Computed values

A surface Al atom (bonded to 3 O, and to Cl of the adsorbate; 0.4 Å above the adsorbate-free surface's top heavy atom; one of 3 alike) beside reacted NbCl5 (split into Cl4Nb (on Al and O) and Cl (on Al)) on bare alpha-Al₂O₃ (0001) (adsorbate coverage of 0.73 per nm²) was studied in PBEsol ΔSCF on r2SCAN+rVV10 geometries (remark: its lab check passed, but had no case like this; its calibration, in a metal, may not carry over; other products may be lower), where its aluminum 2p3/2 ionisation energy referred to the adsorbate-free surface's vacuum level after calibration against a single measured line equals 78.84 eV.